With PBE+D3(BJ), we obtain for a sheet of Sb2Se3 (Pnma) (3 layers) a cleavage energy E_cl of 0.55 J/m2.
With LDA, we obtain for a B1 hafnium nitride(110) slab (film 4.8 angstroms in thickness) a density of states within about 0.2 eV of the Fermi energy of 0.661 states/eV per atom.
With LAK, we obtain for a 4H-germanium(0001) slab (hydrogen-terminated film, 6.7 Å thick) a theoretical lowest direct bandgap of 1.160 eV.
With PBE, we obtain for LaLuO₂Cl₂ (No. 74) an average volume per atom of 18.6 Å³ per atom.
Calculations on a germanium dopant on a nitrogen site (site 1 of 3) in In₂Al₂N₃P (No. 25) (8.33% Ge substitution) with r²SCAN yield a density of states within about 0.4 eV of the Fermi energy of 0.108 states/eV per atom.
With MACE-MPA-0 (machine-learned potential), we obtain for a sheet of MgSiTe3 (R3m) (1 layer) (remark: doubtful: it includes the strain energy of another functional's geometry) a formation energy from the elements of -0.22 eV atom⁻¹.
Calculations on ordered Al₀.₅Ga₀.₅H₃ (No. 74) with PBE+D3 yield a directionally averaged hole effective mass (harmonic mean) of 0.539 mₑ, a Hill-averaged shear modulus G_H of 30.85 GPa, a modulus of elasticity (Hill average) of 70.51 GPa, a maximum phonon frequency at Γ (simulation cell) of 1854 cm⁻¹ and an alloy formation enthalpy from the Fd3̄m parent compounds AlH₃ and GaH₃ of 13.64 meV per atom.
Calculations on Nb2WVO8 (Cmm2) with optB88-vdW (remark: not the ground state) yield a density of states within about 0.4 eV of the Fermi energy of 0.376 states/eV per atom, a spin polarisation of the electronic states near the Fermi level of 12.16 % and a largest atomic spin magnetic moment of 1.531 Bohr magnetons.
Calculations on Ta3Mo (Fm-3m) with PBEsol yield an average volume per atom of 17.0 Å³ per atom.
With PBE, we obtain for a bromine dopant on a tellurium site (next to 6 Bi) in a sheet of GeBi₂Te₄ (+3% in-plane biaxial strain, 6.25% Br doping) (remark: doubtful) a WF of 4.29 eV.
Calculations on a neutral interstitial boron atom in ordered W₀.₂₅Mo₀.₇₅N (No. 187) (supercell of 32 atoms) with PBEsol yield a density of states within about 0.4 eV of the Fermi energy of 0.435 states/eV per atom.
With PET-MAD-S 1.6 (machine-learned potential), we obtain for a PtGe₄(101) slab (No. 125) (film 7.6 angstroms in thickness) a specific surface energy of 0.43 J/m2.